Simulation summary

At the r2SCAN+rVV10 level, orthorhombic Br2CS4 (space group #33) shows a computed direct band gap of 2.111 eV.
According to PET-OMat-S (machine-learned potential), cubic ClF3V (space group #221) has a cell volume per atom of 13 Å³ per atom.